Computed values

freestanding (011)-oriented monoclinic Hf0.5Zr0.5O2 (P21/c) thin film with a thickness of 8 cation layers, layer-by-layer Hf/Zr alternation, 3 O per surface exchanged for F (2 F per O) in a 38 Å² cell by one-shot HSE06 on r2SCAN+rVV10 orbitals and geometries (remark: not checked against measurements; the k-mesh can miss a band edge) -> ionization energy of the surface with the higher vacuum level 10.58 eV, depth of the valence band maximum below the lower of the two surface vacuum levels 10.52 eV, electron affinity referenced to the higher of the slab's two vacuum levels 4.80 eV, χ (surface with lower E_vac) 4.74 eV, calculated VBM–CBM gap (counting any surface states) 5.78 eV
substrate-free ZrO2 film with a thickness of 8 cation layers, cut parallel to the (010) plane of the polar Pca21 crystal, polar axis along c, in-plane lattice parameters relaxed, areas refer to the as-cut cell, clean surfaces by HSE06 on r2SCAN+rVV10 geometries (remark: this method missed its lab check; the k-mesh can miss a band edge) -> IE from the bulk valence band edge (two-face mean) 8.43 eV
freestanding (111)-oriented monoclinic HfO2 (P21/c) thin film with a thickness of 5 cation layers, 3 NH3 adsorbed on each surface per 49 Å² cell by r2SCAN+rVV10 (remark: the same calculation in HSE06 missed its lab check; sensitive to the arrangement of H; the k-mesh can miss a band edge) -> IE from the bulk valence band edge (two-face mean) 4.47 eV